Calculations on a surface Si atom (bonded to 3 O, and to O of the adsorbate; 1.5 Å below the adsorbate-free surface's top heavy atom) beside reacted MeSO3H (split into CH3O3S (on Si) and H (on O)) on dried amorphous SiO$_{2}$ surface with strained, exposed Si and a free OH density of 1.4 nm⁻² (at a coverage of 0.69/nm²) with r²SCAN+rVV10 (remark: one small patch, and a learned potential made the glass; the surface is metastable, as it has a lower form; other products may be lower) yield a smallest bond length d(Si–O) of 1.60 Å, a distance from Si to its farthest bonded O neighbor of 1.62 Å and a distance from surface Si to the bonded O atom of the adsorbate of 1.67 Å.